Simulation summary

Calculations on a F interstitial (F_i) in Lu2Si2O7 (space group P43212) with r2SCAN, against HSE06's band edges yield a donor ionization energy of 5.36 eV, a deepest defect energy level (above the VBM or below the CBM, whichever is closer) of 1.87 eV and an EA − EV of 1.87 eV. In experiments on KGaO2 (Pbca), the density is 3.78 g/cm³. Calculations on the potassium gallium oxide KGaO2 (space group I-42d) with rev-vdW-DF2 yield a crystallographic density Dx of 3.85 g/cm³ and an E_compound − E_competing phases of -124 meV/atom. With r2SCAN, we obtain for the Mg-Ag-Be compound Mg4Ag11Be (space group Cmcm) a ΔEf of -0.07 eV atom⁻¹. With r2SCAN, of the electrons alone, at long wavelengths, we obtain for Tl2Si3O7 (space group P-421m) a birefringence of 0.005 and an index of refraction (n) of 1.841. Calculations on the (113) surface of Li-Pd-Al compound Li2PdAl (space group P42/mmc) with r2SCAN yield a surface energy σ of 1.08 J m-2. Calculations on Ge3As2Te6 (space group R-3m) with HSE06 yield a calculated energy band gap of 0.38 eV. Calculations on the zirconium silicide ZrSi2 (space group P6222) (reaction: uptake_O2) with the RPA on a reaction (on r2SCAN's orbitals, with some energies from r2SCAN+rVV10) (remark: from its rivals) yield a RPA-calculated energy liberated on incorporation of O2 of 9.26 eV per molecule. Calculations on Nd3AsSe3 (space group R3c) with r2SCAN+rVV10 yield a ΔEf of -2.10 eV atom⁻¹.